SrMg2YAu4 intermetallic (R-3m, rhombohedral); r²SCAN+SOC; density of states within about 0.4 eV of the Fermi level 0.452 states/eV per atom